a-In-Ga-Mg-O (In:Ga:Mg = 1:1:1) containing an H_i defect (154-atom cell, configuration 1, Fermi energy at the conduction band edge, ½H2 reference) was studied in HSE06 (remark: a learned potential made the glass; not checked against measurements; corrected for the glass's own relaxation), where its formation energy at the most stable site in charge state +1 equals -0.86 eV.

Within HSE06, a-In-Ga-Zn-O (In:Ga:Zn = 1:1:2) containing an H_i defect (162-atom cell, configuration 1, Fermi energy at the conduction band edge, ½H2 reference) (remark: a learned potential made the glass; not checked against measurements) is found to have a formation energy at the most stable site in charge state +1 of -1.14 eV.